DFT (PBEsol) predicts that Ga2NiCo2IrFe2 (P-4m2) has a net moment of 1.06 μB/atom.
HSE12s gives Cr5RbS8 (C2/m) (biaxially strained by +1.5% in the (001) plane) a net moment of 1.07 μB/atom.
DFT (PBEsol) gives PtMn3 (P-4m2) (biaxially strained by +3% in the (100) plane) a net moment of 0.00 μB/atom.
DFT (PBEsol) gives Mn5Ga2Ge (I-4m2) (-1% biaxial strain in the (001) plane) (remark: not the ground state) a net moment of 0.00 μB/atom.
DFT (r2SCAN) gives PdFe3Ir3 (Cmcm) (at a pressure of 9 GPa) a net moment of 0.00 μB/atom.
DFT (r2SCAN) predicts that AgGdSe2 (I41md) (at a pressure of 1.5 GPa) has a net moment of 1.75 μB/atom.
hybrid DFT (HSE06) gives AlTiO3 (R-3) (biaxially strained by +1% in the (0001) plane) a net moment of 0.20 μB/atom.
DFT (PBEsol) gives SrCo2O3 (Cmmm) (remark: doubtful) a net moment of 0.47 μB/atom.